Simulation summary

| formula | space group | case | functional | remark | result |
|---|---|---|---|---|---|
| amorphous 5:1:3 indium-gallium-zinc oxide | - | O atom (bonded to 2 In and 1 Zn; 1.66 Å from the defect) at interstitial H (charge -1; as a hydroxyl; nearest metals Zn at 2.7 Å, In at 2.8 Å, In at 2.8 Å, In at 2.8 Å and Zn at 2.9 Å) | HSE06 on r²SCAN geometries | such values missed their lab check; a learned potential made the glass; it may ionize in a larger cell; metals trap two of the electrons, and in HSE06 such forms are almost never as stable as charge +1; includes a lasting rearrangement of the glass | NQCC C_Q for ¹⁷O -4.15 MHz |
| rearranged configuration of the OH-covered amorphous InGaZnO4 surface after exchange of 5.2 OH groups per nm² for Cl | - | A = 1.16 nm² per surface cell | r²SCAN+rVV10 | a rebuilt layer, which a real surface needn't reach; one patch of a glass that a learned potential made | ⟨q_Bader⟩ before modification, surface Zn sites taking up 1 added Cl 1.34 e; ⟨q_Bader⟩ after modification, surface Zn coordinated by 1 added Cl 1.28 e; mean d(Zn–O) of intact back bonds, pre-modification, surface Zn receiving 1 added Cl 2.009 angstrom; mean Zn–O back-bond length after modification, intact back bonds of surface Zn bonded to 1 added Cl 1.964 angstrom |
| amorphous 3:2:1 indium-gallium-zinc oxide | - | Ga atom (bonded to 6 O; 3.31 Å from the defect) at interstitial H (charge -1; as H on metal; nearest metals Ga at 1.6 Å, In at 2.5 Å, In at 2.7 Å, Ga at 3.2 Å and Ga at 3.3 Å) | r2SCAN meta-GGA | such values missed their lab check; a learned potential made the glass; usually not the lowest form at this charge; includes a lasting rearrangement of the glass | ⁷¹Ga quadrupolar coupling constant C_Q 9.8 MHz; quadrupole asymmetry parameter η 0.66 |
| reaction RuO(EtCp)* → RuO* + (EtCp)* on Ru(10-15) | - | - | harmonic transition-state theory on rev-vdW-DF2 | this method missed its lab check on barriers; the barrier may be too low, as DFT didn't follow the whole path | log10 of the forward rate constant in s⁻¹ at 200 °C 8.8; log10 of the forward rate constant in s⁻¹ at 300 °C 9.6; log10 of the forward rate constant in s⁻¹ at 400 °C 10.1; common logarithm of the rate constant of the back reaction in s⁻¹ per site, at 300 °C and unit coverages 6.6 |
| molybdenum (110) surface, bare before adsorption, with 10.7 × 10¹⁴ F atoms/cm² adsorbed | - | A = 0.84 nm² per surface cell | r²SCAN+rVV10 | from a provisional projection | mean ICOHP per F–Mo bond, added F with 2 Mo neighbours -2.83 eV; mean BO(F–Mo) by ICOBI, added F bonded to 2 Mo 0.31 |
| cobalt silicide (CoSi) | P2_13, cubic | [110](001) slip, cut between adjacent atomic planes with a spacing of 1.28 Å | r2SCAN meta-GGA | - | length of the slip vector, b 6.198 angstrom |
| the reaction CH3O* → HCHO* + H* on Si-terminated Mo3Si(110) | - | - | r²SCAN+rVV10//rev-vdW-DF2 | not checked against measurements | surface reaction energy ΔE, each adsorbate in its own cell 0.80 eV |
| gaseous Ir(allyl)(CO)3 | - | name: (allyl)tricarbonyliridium | binary-encounter-Bethe (BEB) theory on Hartree-Fock orbitals with an ωB97M-V threshold | not checked against measurements; Hartree-Fock's electronic state may differ from DFT's | 70 eV total electron ionisation (EI) cross-section 19.7 Å²; 100 eV total electron ionisation (EI) cross-section 19.8 Å²; 200 eV total electron ionisation (EI) cross-section 16.4 Å²; 500 eV total electron ionisation (EI) cross-section 10.0 Å²; 1000 eV total electron ionisation (EI) cross-section 6.17 Å² |
| reorganized form of the bare monoclinic HfO2 (001) facet after removal of 2.8 O/nm² and addition of 2 Br in place of each | - | A = 1.05 nm² per surface cell | rev-vdW-DF2//r²SCAN+rVV10 | a rebuilt layer, which a real surface needn't reach | vacuum potential energy step change from the unmodified surface, relative to the deep-slab potential 0.03 eV |
| in-layer C interstitial defect in free-standing ML 1T-HfS2 | - | - | HSE06 hybrid DFT | the same atoms are lower as another defect; such values missed their lab check | trap level E_t − E_v (2+/0) 0.81 eV; trap depth E_c − E_t (2+/0) 1.37 eV; position of the +2/0 defect transition level relative to E_vac -6.24 eV |
| amorphous In-Ga-Zn oxide (In:Ga:Zn = 1:1:4) | - | Zn atom (bonded to 4 O; 3.81 Å from the defect) at interstitial H (charge -1; as H on metal; nearest metals Ga at 1.6 Å, In at 2.2 Å, Zn at 2.5 Å, In at 3.4 Å and Ga at 3.5 Å) | HSE06 on r²SCAN geometries | such values missed their lab check; a learned potential made the glass; usually not the lowest form at this charge; includes a lasting rearrangement of the glass | ⁶⁷Zn quadrupole coupling constant (C_Q) 14.8 MHz |
| amorphous 10:1:1 indium-gallium-zinc oxide | - | In atom (with a share of the trapped electrons; neighbours O at 2.16, 2.18 and 2.22 Å; nearest metal In at 2.90 Å; 2.62 Å from the defect) at interstitial H (charge -1; as a hydroxyl; nearest metals In at 2.4 Å, In at 2.5 Å, In at 2.5 Å, In at 2.6 Å and In at 3.1 Å) | r2SCAN meta-GGA | such values missed their lab check, which had only other elements; a learned potential made the glass; it may ionize in a larger cell; metals trap two of the electrons, and in HSE06 such forms are almost never as stable as charge +1; includes a lasting rearrangement of the glass | ¹¹⁵In nuclear quadrupole coupling constant (C_Q) -214 MHz; quadrupole asymmetry parameter η 0.83 |
| clean (111) surface of iridium | - | butanethiol adsorbed, slab cell with a surface area of 1.02 nm² | r²SCAN+rVV10 | - | shortest sulfur–iridium distance, from the molecule to the surface 2.31 angstrom; q_Bader of the adsorbed molecule 0.23 e |
| gaseous CH3CH2CH2CH2O | - | - | ωB97M-V//ωB97X-D3(BJ) | not checked against measurements | electron affinity E(optimized neutral) − E(optimized anion) 1.65 eV |
| N vacancy close to the Si(001)/Si3N4 interface | - | at a depth of 2.1 Å in amorphous Si3N4 from interface 1, 3-fold coordinated by Si | HSE06 hybrid DFT | one site in one model | total spin moment in charge state -1 0.00 μ_B; shortest Si···Si separation across the vacancy, charge state -1 2.65 angstrom |
| Cu_ad on fcc Cu(100) | - | ideal truncation of the bulk crystal | r2SCAN meta-GGA | this method missed its lab check | migration energy 0.61 eV; activation energy of diffusion, formation plus migration 1.29 eV |